Calculated properties

barium titanium oxide (Ba₂Ti₁₁O₂₄) in No. 2 | hybrid DFT (HSE06) | magnetic moment 0.0 μB per atom
Dy₂ThRu intermetallic in No. 62 | DFT (r2SCAN) (remark: 4f moments left out) | magnetic moment 0.0 μB per atom
zirconium copper nitride (Zr₄CuN₂) in No. 139 | DFT (r2SCAN) (remark: the magnetic order is undecided) | magnetic moment 0.0 μB per atom
Sn2Ge2O7 in C2 | DFT (r2SCAN) | magnetic moment 0.0 μB per atom
CoGa₂ intermetallic in No. 123 | DFT (r2SCAN) (remark: the magnetic order is undecided) | magnetic moment 0.0 μB per atom
α-La₂S₃ | r2SCAN+rVV10 | magnetic moment 0.0 μB per atom
Hg₃TeI₄ in No. 119 | r2SCAN+rVV10 | magnetic moment 0.0 μB per atom
strontium hafnium vanadium oxide (Sr₂₄Hf₃VO₃₂) in No. 123 | HSEsol (remark: the magnetic order is undecided) | magnetic moment 0.0 μB per atom
AlSb₃O₆ in No. 36 | hybrid DFT (HSE06) | magnetic moment 0.0 μB per atom
InHf₂C MAX phase | DFT (PBEsol) | magnetic moment 0.0 μB per atom
titanium tin nitride (Ti₂SnN) in No. 194 | DFT (r2SCAN) | magnetic moment 0.0 μB per atom
Ba2CoTeO6 in C2/m | r2SCAN+U | magnetic moment 0.0 μB per atom
Th2S3-type Ti₂O₃ | HSEsol | magnetic moment 0.0 μB per atom
copper cadmium vanadium oxide (CuCdVO₄) in No. 63 | DFT (PBEsol) | magnetic moment 0.0 μB per atom
PX-phase TiPbO₃ | hybrid DFT (HSE06) | magnetic moment 0.0 μB per atom
CaGd₂Ni₂Sn₇ intermetallic in No. 65 | DFT (r2SCAN) | magnetic moment 0.0 μB per atom